{"formula": "a free-standing (001) film of 2 cation layers cut from monoclinic (P21/c) Hf0.5Zr0.5O2", "case": "Hf and Zr in alternate planes, bare", "xc": "LDA on r²SCAN+rVV10 geometries", "remark": "not checked against measurements; it may have no barrier to the lower form; only metastable", "specific surface energy (mean of both faces) [J/m^2]": 2.1, "energy difference E − E_m (m: bulk monoclinic P21/c phase) [meV per cation]": 1720.7, "abs(E_vac(top face) − E_vac(bottom face)) [eV]": 0.12}